Simulation summary

According to r2SCAN, tetragonal Cd1 Se5 Zn4 (No. 139) (using the PbZn4Se5 cell parameters) has an average nearest-neighbor distance of 2.640 angstrom and a ⟨dNN⟩ (Cd site, 6-fold coordination) of 2.820 angstrom.
According to r2SCAN+D3(BJ), orthorhombic tantalum(IV) selenide (No. 42) ((010)-plane biaxial strain: +2%, cell clamped out of plane) has an average nearest-neighbor distance of 2.606 angstrom, a shortest bond length from Se to its first coordination sphere of 2.606 angstrom and a longest Se bond length in the first coordination shell of 2.611 angstrom.
According to r2SCAN, tetragonal Hf3 Ta5 (No. 123) (using the Ta5Nb3 cell parameters) has an average nearest-neighbor distance of 2.815 angstrom and a ⟨dNN⟩ (Hf site, 8-fold coordination) of 2.909 angstrom.
According to r2SCAN, tetragonal Cd2 La5 Sn1 (No. 140) ((001)-plane biaxial strain: -3.6%, cell clamped out of plane) has an average nearest-neighbor distance of 3.164 angstrom, a shortest bond length from La to its first coordination sphere of 3.140 angstrom and a longest La bond length in the first coordination shell of 3.391 angstrom.
At the r2SCAN level, tetragonal Hf2 Pd12 Sc1 Ti1 (No. 139) (uniaxially strained by -1.5% along [100], zero transverse strain) shows an average nearest-neighbor distance of 2.745 angstrom, a shortest bond length from Hf to its first coordination sphere of 2.757 angstrom and a longest Hf bond length in the first coordination shell of 2.806 angstrom.
At the r2SCAN level, rhombohedral Li1 Se2 Ti1 (No. 166) (using the LiCrSe2 cell parameters) shows an average nearest-neighbor distance of 2.627 angstrom and a ⟨dNN⟩ (Ti site, 6-fold coordination) of 2.609 angstrom.
At the r2SCAN level, tetragonal Cd1 Hg1 Se2 (No. 123) (using the CdHgS2 cell parameters) shows an average nearest-neighbor distance of 2.748 angstrom and a ⟨dNN⟩ (Se site, 6-fold coordination) of 2.749 angstrom.
According to r2SCAN, tetragonal Co2 Si2 Ta1 (No. 139) ((100)-plane biaxial strain: +2.4%, cell clamped out of plane) has an average nearest-neighbor distance of 2.346 angstrom, a shortest bond length from Ta to its first coordination sphere of 2.826 angstrom and a longest Ta bond length in the first coordination shell of 3.097 angstrom.
According to HSE06+D3, 1T-hafnium(IV) selenide (No. 164) (shear strain of +1.12% between the [11-20] and [1-100] directions) has an average nearest-neighbor distance of 2.655 angstrom, a shortest bond length from Hf to its first coordination sphere of 2.655 angstrom and a longest Hf bond length in the first coordination shell of 2.665 angstrom.
According to r2SCAN, orthorhombic Co1 Li1 N1 (No. 31) ((010)-plane biaxial strain: +4.5%, cell clamped out of plane) has an average nearest-neighbor distance of 1.909 angstrom, a shortest bond length from Li to its first coordination sphere of 2.059 angstrom and a longest Li bond length in the first coordination shell of 2.110 angstrom.
According to r2SCAN, low-temperature monoclinic BaBiO3 (P21/c) (+3% biaxial strain in the (001) plane, other dimensions held) has an average nearest-neighbor distance of 2.302 angstrom, a shortest bond length from Bi to its first coordination sphere of 2.141 angstrom and a longest Bi bond length in the first coordination shell of 2.378 angstrom.
According to PBEsol, orthorhombic Co1 Pt3 Sc4 (No. 25) (using the Sc4CoNi3 cell parameters) has an average nearest-neighbor distance of 2.507 angstrom and a ⟨dNN⟩ (Pt site, 9-fold coordination) of 2.674 angstrom.
According to HSE06, orthorhombic Ca3 O1 Si1 (No. 74) (uniaxially strained by +2% along [100], zero transverse strain) has an average nearest-neighbor distance of 2.522 angstrom, a shortest bond length from Si to its first coordination sphere of 3.102 angstrom and a longest Si bond length in the first coordination shell of 3.575 angstrom.
According to r2SCAN, tetragonal Al1 As2 In4 P3 (No. 119) (using the In4AlP3Sb2 cell parameters) has an average nearest-neighbor distance of 2.616 angstrom and a ⟨dNN⟩ (As site, 4-fold coordination) of 2.636 angstrom.
According to r2SCAN, Ni3Sn4 (C2/m) (+1.5% shear strain between [001] and [010]) has an average nearest-neighbor distance of 2.580 angstrom, a shortest bond length from Ni to its first coordination sphere of 2.534 angstrom and a longest Ni bond length in the first coordination shell of 2.746 angstrom.
At the HSE06 level, rhombohedral Pb4 Se2 Sn1 Te3 (No. 166) ((0001)-plane biaxial strain: +2.25%, cell clamped out of plane) shows an average nearest-neighbor distance of 3.202 angstrom, a shortest bond length from Sn to its first coordination sphere of 3.111 angstrom and a longest Sn bond length in the first coordination shell of 3.111 angstrom.
According to PBEsol, cubic Fe7 Rh1 Si4 V4 (No. 215) (using the Mn4Fe7RhSi4 cell parameters) has an average nearest-neighbor distance of 2.380 angstrom and a ⟨dNN⟩ (V site, 14-fold coordination) of 2.574 angstrom.
According to r2SCAN, hexagonal tungstia (No. 191) (using the UO3 cell parameters) has an average nearest-neighbor distance of 2.153 angstrom and a ⟨dNN⟩ (W site, 8-fold coordination) of 2.200 angstrom.
According to PBEsol, TiNiSi-type MnCoGe (shear strain of +2.25% between the [100] and [001] directions) has an average nearest-neighbor distance of 2.373 angstrom, a shortest bond length from Co to its first coordination sphere of 2.299 angstrom and a longest Co bond length in the first coordination shell of 2.342 angstrom.
At the PBEsol level, monoclinic neptunium disilicide (No. 15) ((010)-plane biaxial strain: +3%, cell clamped out of plane) shows an average nearest-neighbor distance of 2.539 angstrom, a shortest bond length from Np to its first coordination sphere of 2.979 angstrom and a longest Np bond length in the first coordination shell of 3.132 angstrom.
According to r2SCAN, monoclinic Ba1 Ga2 Mg1 Sb4 Sr1 (No. 8) (using the BaSrMgGa2As4 cell parameters) has an average nearest-neighbor distance of 2.785 angstrom and a mean first-shell distance at the Sb site of 2.692 angstrom.
At the r2SCAN level, orthorhombic Fe1 Nb3 Ru2 Ti6 (No. 65) (uniaxially strained by -4.5% along [100], zero transverse strain) shows an average nearest-neighbor distance of 2.606 angstrom, a shortest bond length from Ru to its first coordination sphere of 2.549 angstrom and a longest Ru bond length in the first coordination shell of 2.660 angstrom.
According to r2SCAN+D3(BJ), orthorhombic Sb1 Se1 (No. 44) ((010)-plane biaxial strain: -4.5%, cell clamped out of plane) has an average nearest-neighbor distance of 2.665 angstrom, a shortest bond length from Sb to its first coordination sphere of 2.665 angstrom and a longest Sb bond length in the first coordination shell of 2.941 angstrom.
According to PBEsol, orthorhombic Se1 Sn2 Te2 (No. 36) (using the Ge2Te2Se cell parameters) has an average nearest-neighbor distance of 2.795 angstrom and a ⟨dNN⟩ (Sn site, 6-fold coordination) of 2.921 angstrom.
According to HSE06+D3, orthorhombic Br1 C1 N1 (No. 59) ((010)-plane biaxial strain: +1.6%, cell clamped out of plane) has an average nearest-neighbor distance of 1.364 angstrom, a shortest bond length from N to its first coordination sphere of 1.157 angstrom and a longest N bond length in the first coordination shell of 1.157 angstrom.
According to r2SCAN, tetragonal Au6 Bi1 Sc1 (No. 123) (using the ScPd6Bi cell parameters) has an average nearest-neighbor distance of 2.794 angstrom and a ⟨dNN⟩ (Au site, 12-fold coordination) of 2.858 angstrom.
According to r2SCAN, orthorhombic TiNiSi (Pnma) (+2.4% shear strain between [010] and [001]) has an average nearest-neighbor distance of 2.371 angstrom, a shortest bond length from Ti to its first coordination sphere of 2.564 angstrom and a longest Ti bond length in the first coordination shell of 2.914 angstrom.
At the HSE06+D3 level, monoclinic Ga2 S1 Sb2 Se5 (No. 8) (uniaxially strained by +1.5% along [001], zero transverse strain) shows an average nearest-neighbor distance of 2.578 angstrom, a shortest bond length from Ga to its first coordination sphere of 2.476 angstrom and a longest Ga bond length in the first coordination shell of 2.634 angstrom.
At the r2SCAN+rVV10 level, WSnPtS6 (P3m1) (on the lattice of VSnPtS6) shows an average nearest-neighbor distance of 2.460 angstrom and a ⟨dNN⟩ (W site, 6-fold coordination) of 2.465 angstrom.
According to PBEsol, orthorhombic Co4 Ni3 Pt1 (No. 25) ((010)-plane biaxial strain: +2%, cell clamped out of plane) has an average nearest-neighbor distance of 2.460 angstrom, a shortest bond length from Pt to its first coordination sphere of 2.575 angstrom and a longest Pt bond length in the first coordination shell of 2.642 angstrom.
According to HSE06, Cd4Zn4Se7Te (P3m1) (+2.25% shear strain between [11-20] and [0001]) has an average nearest-neighbor distance of 2.545 angstrom, a shortest bond length from Zn to its first coordination sphere of 2.467 angstrom and a longest Zn bond length in the first coordination shell of 2.547 angstrom.
At the r2SCAN level, trigonal Al1 Sb1 Si1 (No. 156) ((11-20)-plane biaxial strain: +3%, cell clamped out of plane) shows an average nearest-neighbor distance of 2.594 angstrom, a shortest bond length from Si to its first coordination sphere of 2.529 angstrom and a longest Si bond length in the first coordination shell of 2.668 angstrom.